Compound	Symmetry	Case	Theory	Remark	Result
BiMnSe3	P21/m	(100) surface, 12.0 Å film	DFT-PBEsol	-	calculated band gap 0.0 eV
SrPd2GeP	I4mm	neutral Ge vacancy, 25-atom cell, from the pure elements	MACE-MPA-0 (machine-learned potential)	-	defect formation energy 0.9 eV
MnSbS2Cl	Pnma	-	DFT-r2SCAN	not the ground state	volume 22 Å³/atom
BaCa3Ge2	Pmc21	(110) surface, 8.6 Å film	DFT-r2SCAN	-	surface energy 0.7 J/m2
ScPd2AgGa2	P-3m1	neutral Pd-on-Ag antisite, 36-atom cell, from the pure elements	DFT-PBEsol	-	defect formation energy -1.0 eV
MoWSnS6	Cm	-	HISS+SOC	-	calculated smallest direct gap 1.193 eV; hole mass (harmonic mean over directions) 1.186 m_e
SnAu3Ag	C2/c	-	DFT (LDA)	-	density of states within about 0.4 eV of the Fermi level 0.273 states/eV per atom
ZrVGe	I4/mmm	(001) surface, 7.2 Å film	r2SCAN+rVV10	-	density of states within about 0.2 eV of the Fermi level 0.793 states/eV per atom
Zr5Hf3C4S2O2	Pm	-	SevenNet-l3i5 (machine-learned potential)	-	volume 14 Å³/atom
Ti2MoPd	Fm-3m	(110) surface, 4.4 Å film	DFT-r2SCAN	-	work function 4.3 eV
Bi2Pd9Hf	P4/mmm	V_Pd^0 (site 2 of 4), 24 atoms per supercell, pure elements as reference	optPBE-vdW	doubtful: it includes the strain energy of another functional's geometry	defect formation energy 0.3 eV
Sn2BeMgP4	I-4	-	DFT-r2SCAN	-	elastic constant C33 113.8 GPa; elastic constant C44 51.38 GPa; Poisson's ratio (Hill average) 0.264; longitudinal speed of sound in a polycrystal 5.798 km/s; transverse speed of sound in a polycrystal 3.284 km/s; elastic Debye temperature 386.3 K
ilmenite cadmium metastannate	R-3	S_O, substituted fraction x = 1/24	DFT-r2SCAN	-	lattice constant a 5.513 Å; lattice constant c 15.20 Å; mean distance from the doped site to its 3 nearest neighbours 2.430 Å; change in volume per atom 2.769 %
Mo3W2Ta3	R-3m	-	DFT-r2SCAN	-	density of states within about 0.4 eV of the Fermi level 0.543 states/eV per atom
AlCoIrTi	P4mm	V_Ir^0, supercell of 32 atoms	DFT-r2SCAN	doubtful: the result may have an error that comes from the set-up or the analysis	mean outward shift of the defect site's first shell of neighbours -0.058 Å
GaRu4Sc5	P4/mmm	V_Sc^0 (site 3 of 3), 40 atoms per supercell, pure elements as reference	OFR2	doubtful: it includes the strain energy of another functional's geometry	defect formation energy 3.5 eV
InAl3Sb4	R3m	(11-20) surface, 11.1 Å film	DFT (LDA)	-	calculated smallest direct gap 0.905 eV
Y8P3S4	C2/m	-	BEEF-vdW	-	density of states within about 0.4 eV of the Fermi level 0.376 states/eV per atom
SrCo2O3	Cmmm	-	rigid-ion Morse (force field)	doubtful: it relaxed to a cell whose proportions differ from the given one's by over 8%	volume 14 Å³/atom
SbSe2	C2/m	-	PET-MAD-S 1.6+D3(BJ) (machine-learned potential)	-	volume 28 Å³/atom
Al4PAsSb2	Amm2	Al_Sb^0, supercell of 48 atoms	DD-r2SCANH	-	net spin moment of the cell 2 μB; largest spin moment on one atom 0.318 μB
ZnBeSi2As4	I-4	-	GAM	-	energy of formation 0.0 eV/atom
CdK2CsF5	Immm	-	DFT-HSE06	-	volume 20 Å³/atom
Na2ZnSn2S6	Fdd2	Hg substituting for Na, 1 in 8	r2SCAN+rVV10	-	net spin moment of the cell 1 μB; largest spin moment on one atom 0.308 μB
InZr2Mg (100)	I4/mmm	8.7 Å thick	DFT-r2SCAN	-	mean distance to the nearest neighbour 3.052 Å; distance between the film's outermost nuclei 6.652 Å; shortest distance between two atoms 3.014 Å
AgCu3Cs4O4	Fmm2	-	DFT (LDA)	-	energy of mixing from CsAgO and CsCuO in the I4/mmm structure -1.617 meV/atom
rubidium hexachlorotellurate(IV)	I4/m	-	mBEEF	-	mean electron mass 0.81 m_e
FeLa3C3 (001)	Cmcm	8.2 Å thick	DFT-HSE06	doubtful: it includes the strain energy of another functional's geometry	surface energy 0.9 J/m2
HfYSb	P4/nmm	-	DFT-PBEsol	-	lowest optical phonon at the zone centre (negative if imaginary) 87.76 cm⁻¹
SrAgBiSe3	P21/m	-	HISS	-	calculated widest gap near the Fermi level 1.760 eV; calculated gap between filled and empty levels 1.760 eV
LaZrAs	P4/nmm	(100) surface, 10.4 Å film	DFT-r2SCAN	-	density of states within about 0.2 eV of the Fermi level 0.950 states/eV per atom
BaPt4In6	P-6m2	neutral In vacancy (11-fold site), 33-atom cell	DFT-PBEsol	-	density of states within about 0.4 eV of the Fermi level 0.388 states/eV per atom